Computed values

Compound	Case	Method	Quadrupole coupling eQVzz/h of ²⁷Al [MHz]	Net spin on the atom (in its Voronoi cell) [electrons]
AlN (aluminium nitride)	substitutional platinum impurity at the aluminum site (Pt_Al), charge -1, spin 1, about Cs symmetry, nucleus: Al with 4 N at 1.85 to 1.90 Å, 3.1 Å from the atom with the most spin, mean of 2 alike	r²SCAN on HSE06 geometries	-4.59	0.012